First-principles data

crystal, symmetry, case, theory, remark, result
tetragonal Al2SrS4, I422, ε_biax = -1.6% in the (110) plane, PBEsol, -, calculated lowest direct bandgap 3.714 eV
trigonal WPtSrO6, P312, -, PET-OMAD-S (machine-learned potential), -, Voigt–Reuss–Hill shear modulus 37.33 GPa; VRH Young's modulus 99.87 GPa; C11 181.0 GPa; C12 98.24 GPa; C13 75.21 GPa; C33 109.5 GPa
trigonal Ga5ScN6, P3m1, -, TPSS, -, calculated Eg 2.0 eV
trigonal Sc4SnSe7, P-3m1, -, HSE06, -, calculated lowest direct bandgap 1.908 eV
trigonal ordered AlP0.5As0.5, P3m1, in the unit cell of Ga2PAs, PBEsol, -, min. optical phonon freq. at Γ (imag. as negative) 46.19 cm-1
tetragonal ordered Hf2.5Ti0.5Sn, I4/mmm, -, PBEsol, -, mean atomic volume 20 Å³/atom
triclinic Ca2As2O7, P-1, -, HSE06, -, calculated lowest direct bandgap 5.648 eV
rhombohedral TaNb2TiC3, R3m, -, HSE06, doubtful: it includes the strain energy of another functional's geometry, formation energy from the elements -0.7 eV per atom